DFT results

A (001) film of Nb8Pd (about 14 Å thick ({110} on the underlying cubic axes)) was studied in HSE, where its WF equals 4.61 eV.
Within rMS-RPBEl, PdFeOTe(100) (P4/nmm) (5.8 Å thick film) is found to have a WF of 4.22 eV.
intermetallic SnAu(110) (Pm$\bar{3}$m) (7.4 Å thick film) was studied in r²SCAN, where its WF equals 4.47 eV.
Within DFT-LDA, Ti$_2$CSb(11$\bar{2}$0) (P6$_3$/mmc) (8.0 Å thick film) is found to have a WF of 4.34 eV.
Within r2SCAN+rVV10, a sheet of SiTe (P$\bar{3}$m1) (4-layer) is found to have a WF of 3.91 eV.
intermetallic TiZn(101) (P4/mmm) (4.5 Å thick film) was studied in HSE, where its WF equals 4.19 eV.
Within N12, the (001) surface of LaRuIn4 (Pmma) (22.2 Å film) is found to have a WF of 3.01 eV.
A (100) film of nickel sulfide NiS$_2$ (roughly 9 Å in thickness, outermost S sites occupied by O) was studied in GGA-PBEsol, where its WF equals 5.41 eV.
A (010) film of ordered GaP$_{0.5}$Sb$_{0.5}$ (~7 Å thick ({11-20} of the parent hexagonal lattice), outermost Ga replaced by Al) was studied in DFT-LDA, where its WF equals 4.57 eV.
A (110) film of intermetallic MgIrZn (roughly 9 Å in thickness, outermost Mg sites occupied by In) was studied in r²SCAN, where its WF equals 4.63 eV.
A (110)-oriented surface of zirconium platinum silicide Zr$_2$Pt$_3$Si$_4$ (Cmce) (5.1 Å thick film) was studied in GGA-PBEsol, where its WF equals 4.60 eV.
A (001)-oriented surface of tantalum nickel silicide Ta$_2$NiSi$_2$ (C2/m) (8.0 Å thick film) was studied in TASK, where its WF equals 3.69 eV.